Computed values

ZrTaGaC (#164) (ordering with P-3m1 symmetry, 17% of pairs unlike) was studied in GGA-PBEsol, where its enthalpy of formation equals -0.70 eV atom⁻¹.
Within MACE-MPA-0 (machine-learned potential), Fe5Ga (#65) is found to have an enthalpy of formation of -0.06 eV atom⁻¹.
Within SevenNet-0 (machine-learned potential), Nb2Co3Cu (#166) is found to have an enthalpy of formation of -0.06 eV atom⁻¹.
Within r²SCAN, ordered Mg0.5Hg0.25Cd0.25Te (#156) is found to have an enthalpy of formation of -0.71 eV atom⁻¹.
Ba2MnTaO6 (#139) was studied in PBE+U, where its enthalpy of formation equals -3.10 eV atom⁻¹.
Within SG4, HfAuAg4 (#216) is found to have an enthalpy of formation of 0.03 eV atom⁻¹.
ZrRhAgSn (#216) was studied in LAK, where its enthalpy of formation equals -0.38 eV atom⁻¹.
KYFeCl6 (#149) was studied in DFT-LDA (remark: doubtful: it includes the strain energy of another functional's geometry), where its enthalpy of formation equals -1.84 eV atom⁻¹.
Mn3Sn (#225) was studied in BEEF-vdW (remark: not the ground state), where its enthalpy of formation equals 0.19 eV atom⁻¹.
Within MACE-MPA-0 (machine-learned potential), Mn5Cu (Cmmm) is found to have an enthalpy of formation of 0.09 eV atom⁻¹.
Ti7Co (#200) was studied in RPA@r2SCAN, where its enthalpy of formation equals 0.10 eV atom⁻¹.
ordered MgSe0.125Te0.875 (#160) was studied in HSE (remark: doubtful: it includes the strain energy of another functional's geometry), where its enthalpy of formation equals -1.07 eV atom⁻¹.
In3Se2S (Immm) was studied in MACE-MPA-0 (machine-learned potential), where its enthalpy of formation equals -0.42 eV atom⁻¹.
Within DFT-LDA, BaWN3 (#12) (remark: doubtful: it includes the strain energy of another functional's geometry) is found to have an enthalpy of formation of -1.17 eV atom⁻¹.
Within GAM, ordered TiTa0.5Nb0.5NiAl5 (#139) is found to have an enthalpy of formation of -0.29 eV atom⁻¹.
Sr3Au2Sn3Pb (#2) (ordering with P1 symmetry, 0% of pairs unlike) was studied in optB88-vdW (remark: doubtful: it includes the strain energy of another functional's geometry), where its enthalpy of formation equals -0.56 eV atom⁻¹.